Benchmark for BiOI (P4/nmm)

### Density
| source | value | notes |
|---|---|---|
| HSE06 | 7.3 g/cm³ | calculated |
| PBE | 6.92 g/cm³ | calculated |
| expt. | 7.92 g/cm³ | tetragonal, 298 K |
| expt. | 7.922 g/cm³ | - |
| expt. | 8.01 g/cm³ | tetragonal |

### Band gap
| source | value | notes |
|---|---|---|
| HSE06 | 2.32 eV | calculated |
| PBE | 1.50 eV | calculated |
| expt. | 1.8 eV | - |
| expt. | 1.76 eV | - |

### Direct gap
| source | value | notes |
|---|---|---|
| PBE | 1.87 eV | calculated |
| HSE06 | 2.73 eV | calculated |
| expt. | 1.94 eV | smallest direct gap, 298 K, optical absorption |